Computed values

We ran r2SCAN+rVV10 on a Ta atom (bonded to H and 5 Cl) of intact adsorbed TaCl5 on Si(100)-(2×1):H with H–Si–Si–H dimers (coverage 0.85 per nm²) and found that its bond length Ta-H is 2.01 Å, its shortest bond length Ta-Cl is 2.25 Å, its longest bond length Ta-Cl is 2.33 Å and its height above the adsorbate-free surface's top heavy atom is 3.2 Å.